{"formula": "gratonite Pb9As4S15", "xc": "r2SCAN+rVV10", "shear modulus [GPa]": 17, "Young's modulus [GPa]": 43}
{"formula": "tetragonal BeCd3Se4", "sg": "I-42m, tetragonal", "xc": "DFT (r2SCAN)", "density [g/cm³]": 5.42, "cohesive energy [eV/atom]": 2.92}
{"formula": "V6GeSi", "sg": "Pm-3", "case": "(111) surface", "xc": "DFT-PBEsol", "surface energy [J/m2]": 2.69}
{"formula": "rock-salt ScAs", "xc": "r2SCAN+rVV10", "magnetic moment [μB/atom]": 0.00}
{"formula": "monoclinic RuTa5", "sg": "C2/m, monoclinic", "case": "(20-1) surface plane", "xc": "DFT (r2SCAN)", "surface energy [J/m2]": 2.71}
{"formula": "Bi2TeS2", "sg": "R3m", "xc": "r2SCAN+D4", "formation energy [eV/atom]": -0.38}
{"formula": "trigonal FeMn2Ge3", "sg": "P3, trigonal", "xc": "DFT (r2SCAN)", "mean energy of a set of vacancies [eV]": 0.40}
{"formula": "orthorhombic Pt3Hf", "sg": "Pmmn, orthorhombic", "xc": "DFT (r2SCAN)", "bulk modulus [GPa]": 242}
{"formula": "y-Y2Si2O7", "case": "hydrogen interstitial", "xc": "r2SCAN, against HSE06's band edges", "defect's donor level, below the conduction-band bottom [eV]": 2.93, "defect's deepest level, from the nearer band edge [eV]": 2.93, "defect's acceptor level, above the valence-band top [eV]": 4.14, "formation energy of interstitial H⁺ at the valence-band top, from H2 gas [eV]": -2.13}
{"formula": "tetragonal Bi2Ag2Sr", "sg": "P4/nmm, tetragonal", "case": "(201) surface plane", "xc": "r2SCAN+rVV10", "work function [eV]": 3.74}
{"formula": "cubic LiBC4N4", "sg": "P-43m, cubic", "xc": "DFT-PBEsol", "formation energy [eV/atom]": 0.05}
{"formula": "monoclinic Al3Pd4La2", "sg": "C2/m, monoclinic", "case": "(20-1) surface plane", "xc": "DFT (r2SCAN)", "surface energy [J/m2]": 0.65}
{"formula": "orthorhombic AlNi9La2", "sg": "Cmmm, orthorhombic", "xc": "DFT (r2SCAN)", "magnetic moment [μB/atom]": 0.13}
{"formula": "Hf2Mn", "sg": "I4/mcm", "xc": "r2SCAN+rVV10", "formation energy [eV/atom]": 0.01}
{"formula": "chalcopyrite ZnGeSb2", "sg": "I-42d, tetragonal", "case": "neutral vacant zinc site", "xc": "r2SCAN+rVV10", "change of the net moment by a vacancy [μB]": 0.00}
{"formula": "Mg2Co5B4", "sg": "Fmmm", "case": "(010) surface", "xc": "DFT (r2SCAN)", "surface energy [J/m2]": 2.03}
{"formula": "monoclinic VSc2Te4", "sg": "C2/m, monoclinic", "xc": "DFT (r2SCAN)", "largest atomic moment [μB]": 2.50, "magnetisation [T]": 0.00, "lead of parallel spins over the best other order [meV per magnetic atom]": -23}
{"formula": "monoclinic AgZn2O4B", "sg": "P21/c, monoclinic", "xc": "r2SCAN+rVV10", "volume [Å³/atom]": 13.6}
{"formula": "orthorhombic Ga4RuCo3", "sg": "Pmmm, orthorhombic", "xc": "DFT (r2SCAN)", "magnetic moment [μB/atom]": 0.00}
{"formula": "monoclinic AuPO4", "sg": "C2/c, monoclinic", "xc": "DFT (r2SCAN)", "formation energy [eV/atom]": -1.44}
{"formula": "ZrTiC2", "sg": "R-3m", "xc": "DFT (r2SCAN)", "density [g/cm³]": 5.83, "energy above competing phases [meV/atom]": 64, "cohesive energy [eV/atom]": 7.33, "states at Fermi level [per eV per atom]": 0.13}
{"formula": "Pd4B", "sg": "C2/c", "case": "(11-1) surface", "xc": "DFT (r2SCAN)", "work function [eV]": 4.43}
{"formula": "fcc Ni", "case": "(111) surface plane", "xc": "DFT (r2SCAN)", "remark": "on (111)", "barrier to splitting gaseous CO2 in r2SCAN [eV]": 0.407, "transition-state energy for splitting CO2 in r2SCAN [eV]": 0.41, "energy of CO2's fragments side by side in r2SCAN [eV]": -0.79}
{"formula": "orthorhombic InAu3Mg2Ac3", "sg": "Amm2, orthorhombic", "case": "(001) surface plane", "xc": "the study of adsorption in HSE06 (starting from r2SCAN's structures)", "adsorption energy of CO by HSE06 [eV]": -1.10}